According to GFN1-xTB (tight binding), Al₄NP₂As (Pmm2) has a K_0 of 71 GPa.
According to HSE, SbPbF₇ (P1̄) (at 1 gigapascals) has a theoretical electronic band gap of 5.45 eV.
According to r²SCAN, Ti2Pt3 (Cmcm) (+1.6% uniaxial strain along [001]) has a lattice constant a of 14.15 Å, a b of 4.725 Å, a lattice parameter c of 4.708 Å, a D_calc of 14.37 g cm⁻³, a mean nearest-neighbour (NN) spacing of 2.633 Å and a shortest bond length from Pt to its first coordination sphere of 2.610 Å.
At the r²SCAN level, Os₄Rh₅ (I4/mmm) (fixed Os₄Pt₅ cell) shows a near-Fermi-level density of states (DOS, window half-width ≈ 0.2 eV) of 0.850 states/eV per atom, a G_VRH of 160.9 GPa, an aggregate Young's modulus Y (VRH) of 393.7 GPa, an elastic constant C11 of 444.7 GPa, an elastic constant C12 of 103.3 GPa and an elastic constant C13 of 154.5 GPa.